First-principles data

r2SCAN gives a neutral interstitial B atom in Sb5Ti11 (C2) (32-atom cell) a density of states within about 0.4 eV of the Fermi level of 0.883 states/eV per atom.